At the r²SCAN+rVV10 level, a supported In4 cluster on the bare (101̄0) facet of ZnO in the wurtzite (B4) structure (lowest flat-lying form) shows a shortest In-In bond length in the cluster of 3.02 Å, a shortest distance to a surface O atom of 2.22 Å, a Q_Bader of the cluster of 1.36 e, a cluster-projected net spin moment, Hirshfeld scheme of 0.0 μB and a cluster–substrate binding energy excluding the relaxation of the detached cluster (positive = bound) of 5.55 eV.